Simulation summary

bare W(110) surface, reaction [C5H13O2Si]* + Mo(CO)6 → [C5H13O2Si]Mo(CO)5* + CO at a full inhibitor layer of trimethoxy(propyl)silane (bound by Si(nPr)(OMe)3 → SiC5H13O2* + CH2O* + ½ H2; 2.0 per nm²), A = 1.48 nm², P = 10 Pa / transition-state theory on optB88-vdW//r2SCAN+rVV10 (remark: not checked against measurements; an unconfirmed saddle; with estimated vibrations) / log10 of the rate constant of the reaction from the adsorbed state in s⁻¹ (250 °C) -5.3
amorphous Al2O3 with 7.2 OH per nm², reaction O-H* + Hf(MeCp)2Me(OMe) → O-Hf(MeCp)2Me* + MeOH (Hf(MeCp)2Me(OMe) = methoxo(methyl)bis(methylcyclopentadienyl)hafnium), 2.22 nm² cell, gas at 10 Pa / transition-state theory on ωB97M-V//r2SCAN+rVV10 (remark: r2SCAN+rVV10 missed its lab check on sticking probabilities; a lower path may exist; includes a rearrangement of the surface; one patch of a glass that a learned potential made; the slab has a lower form; with estimated vibrations) / log10 of the rate constant of the reaction from the adsorbed state in s⁻¹ (250 °C) 6.7
non-crystalline SiO2 with 4.1 surface OH groups per square nanometer, reaction O-[C5H15N2Si]* + HfCl4 → O-HfCl3* + [C5H15N2Si]Cl at a full inhibitor layer of tris(dimethylamino)(methyl)silane (bound by SiMe(NMe2)3 + H* → SiC5H15N2* + C2H7N; 1.4 per nm²), A = 1.45 nm², P = 10 Pa / transition-state theory on ωB97M-V//r2SCAN+rVV10 (remark: not checked against measurements; an unconfirmed saddle; one patch of a glass that a learned potential made; other bonds change too; the slab has a lower form; with estimated vibrations) / log10 of the rate constant of the reaction from the adsorbed state in s⁻¹ (250 °C) -0.4
amorphous Si3N4 with surface densities of 4.3 NH2 and 4.3 NH per nm², reaction [C7H5O2]* + Ru(EtCp)2 → EtCp* + [C7H5O2]Ru(EtCp) (Ru(EtCp)2 = bis(ethylcyclopentadienyl)ruthenium) at a full inhibitor layer of benzoic acid (bound by PhCOOH + NH2* → C7H5O2* + NH3; 4.3 per nm²), A = 1.16 nm², P = 10 Pa / transition-state theory on rev-vdW-DF2//r2SCAN+rVV10 (remark: not checked against measurements; from a constrained structure, not a true saddle; its edge-sharing tetrahedra may be unusually reactive; one patch of a glass that a learned potential made; the slab has a lower form; with estimated vibrations) / log10 of the rate constant of the reaction from the adsorbed state in s⁻¹ (250 °C) -91.0
molybdenum (110) surface with an ordered (2×1) oxygen adlayer in three-fold hollows at half-monolayer coverage, reaction Hf(NMe2)4 → Hf(NMe2)3* + NMe2* (Hf(NMe2)4 = tetrakis(dimethylamido)hafnium), A = 1.12 nm², P = 10 Pa / transition-state theory on rev-vdW-DF2//r2SCAN+rVV10 (remark: this method missed its lab check on sticking probabilities; from a constrained structure, not a true saddle; the adsorbed molecule has a nearly broken bond; with estimated vibrations) / log10 of the rate constant of the reaction from the adsorbed state in s⁻¹ (250 °C) -17.5
hydroxylated monoclinic HfO2(-111) surface with 2.3 terminal and 2.3 bridging OH groups per nm², reaction HfCl4 → HfCl3* + Cl*, A = 1.31 nm², P = 10 Pa / transition-state theory on ωB97M-V//r2SCAN+rVV10 (remark: r2SCAN+rVV10 missed its lab check on sticking probabilities; a higher saddle may lie on the way; other bonds change too) / log10 of the rate constant of the reaction from the adsorbed state in s⁻¹ (250 °C) 9.1
Si0.5Ge0.5(100)-(2×1), with one H on each dimer atom, reaction Si-H* + GeH4 → Si-GeH3* + H2, 1.22 nm² cell, gas at 10 Pa / transition-state theory on rev-vdW-DF2//r2SCAN+rVV10 (remark: this method missed its lab check on sticking probabilities; one random arrangement of the alloy; other bonds change too; with estimated vibrations) / log10 of the rate constant of the reaction from the adsorbed state in s⁻¹ (250 °C) -7.3
bare Cu(111) surface, reaction Ta(NMe2)5 → Ta(NMe2)4* + NMe2* (Ta(NMe2)5 = pentakis(dimethylamido)tantalum) at a full inhibitor layer of acetic acid (bound by AcOH → C2H3O2* + ½ H2; 6.7 per nm²), A = 1.48 nm², P = 10 Pa / transition-state theory on rev-vdW-DF2//r2SCAN+rVV10 (remark: not checked against measurements; a surface atom is drawn up, over an unknown barrier; from a constrained structure, not a true saddle; the inhibitors move aside, over an unknown barrier; with estimated vibrations) / log10 of the rate constant of the reaction from the adsorbed state in s⁻¹ (250 °C) -6.8
silicon (100) surface, 2×1 dimer reconstruction, with one hydrogen atom on each dimer atom, reaction Mo(NMe2)4 → Mo(NMe2)3* + NMe2* (opening one of the surface's Si-Si bonds; Mo(NMe2)4 = tetrakis(dimethylamido)molybdenum), A = 1.18 nm², P = 10 Pa / transition-state theory on optB88-vdW//r2SCAN+rVV10 (remark: r2SCAN+rVV10 missed its lab check on sticking probabilities; a higher saddle may lie on the way; a structure isn't fully relaxed; an electron probably moves on adsorption; an unconfirmed saddle; with estimated vibrations) / log10 of the rate constant of the reaction from the adsorbed state in s⁻¹ (250 °C) 3.3
TiN (100), bare, reaction [C5HF6O2]* + Ru(tmm)(CO)3 → [C5HF6O2]Ru(tmm)(CO)2* + CO (Ru(tmm)(CO)3 = tricarbonyl(trimethylenemethane)ruthenium) at a full inhibitor layer of hexafluoroacetylacetone (enol) (bound by Hhfac → C5HO2F6* + ½ H2; 2.8 per nm²), less one molecule per cell,, A = 1.78 nm², P = 10 Pa / transition-state theory on optB88-vdW//r2SCAN+rVV10 (remark: not checked against measurements; a structure isn't fully relaxed; from a constrained structure, not a true saddle; its electronic state is in doubt; with estimated vibrations) / log10 of the rate constant of the reaction from the adsorbed state in s⁻¹ (250 °C) -19.3
Cu2O(100) with 5.6 bridging OH per 100 Å² (model for the native oxide on copper), reaction O-H* + Ru(chd)(CO)3 → O-Ru(CO)3(chd·H)* (Ru(chd)(CO)3 = tricarbonyl(1,3-cyclohexadiene)ruthenium), A = 1.43 nm², P = 10 Pa / transition-state theory on HSE06-D3(BJ)//r2SCAN+rVV10 (remark: r2SCAN+rVV10 missed its lab check on sticking probabilities; a lower path may exist; with estimated vibrations) / log10 of the rate constant of the reaction from the adsorbed state in s⁻¹ (250 °C) -4.7
bare Co(0001) surface, reaction [C2H3O2]* + Ru(EtCp)2 → EtCp* + [C2H3O2]Ru(EtCp)* (Ru(EtCp)2 = bis(ethylcyclopentadienyl)ruthenium) at a full inhibitor layer of acetic acid (bound by AcOH → C2H3O2* + ½ H2; 6.8 per nm²), A = 1.47 nm², P = 10 Pa / transition-state theory on rev-vdW-DF2//r2SCAN+rVV10 (remark: not checked against measurements; a surface atom is drawn up, over an unknown barrier; from a constrained structure, not a true saddle; with estimated vibrations) / log10 of the rate constant of the reaction from the adsorbed state in s⁻¹ (250 °C) -48.4